At the DFT (PBEsol) level, BaCrNiAs₂ (barium chromium nickel arsenide) [I4̄m2] (under biaxial strain of +3.6% in the (100) plane) shows a DOS near EF (about ±0.2 eV) of 0.523 states/eV per atom, a spin polarization near EF of 60.33 %, a highest spin magnetic moment among all atomic sites of 2.158 μ_B, a strain-induced change in total energy of 20.90 meV/atom and an average in-plane stress (tensile positive) of 4.441 GPa.